DFT results

## solid Cu(C5H2F7N2)2 (C5H2F7N2 has SMILES N=C(C(F)=C([NH-])C(F)(F)F)C(F)(F)F), molecular solid, P21/c, 2 f.u. per primitive cell
PBE0-D4//rev-vdW-DF2 results
remark: the same calculation in rev-vdW-DF2 missed its lab check on differences between like compounds
ΔE_sub (static, no vibrations): 112.1 kJ/mol
sublimation enthalpy ΔH_sub at 298 K: 107.8 kJ/mol
ΔE_disp (D4 part of the static sublimation energy): 121.3 kJ/mol

## solid Ir(C5Me5)(allyl)(C2F5) (C2F5 has SMILES F[C-](F)C(F)(F)F), molecular solid, P-1, 4 f.u. per primitive cell
PBE0-D4//rev-vdW-DF2 results
remark: the same calculation in rev-vdW-DF2 missed its lab check on differences between like compounds
ΔE_sub (static, no vibrations): 102.4 kJ/mol
molar enthalpy of sublimation at T = 298 K, taken as the electronic sublimation energy minus 2RT: 97.4 kJ/mol
ΔE_disp (D4 part of the static sublimation energy): 101.2 kJ/mol